Calculated properties

Sn2GeSiO8 (P2/m), +1.5% biaxial strain in the (001) plane
functional: revPBE+D3(BJ)
hole effective mass mh* harmonically averaged over directions: 1.975 m0
strain energy: 4.338 meV per atom
average in-plane normal stress (+ tensile, − compressive): 4.425 GPa

KH2PO3S (Cm)
functional: LDA
hole effective mass mh* harmonically averaged over directions: 7.336 m0

RuO4 (C2/c), (100) biaxial strain, ε = +0.75%
functional: LDA
remark: doubtful
hole effective mass mh* harmonically averaged over directions: 1.841 m0

LuYSi2O7 (C2/m), -1.5% (100) biaxial strain, out-of-plane dimension fixed
functional: PBEsol
hole effective mass mh* harmonically averaged over directions: 2.880 m0
strain energy: 6.891 meV per atom
average in-plane normal stress (+ tensile, − compressive): -5.456 GPa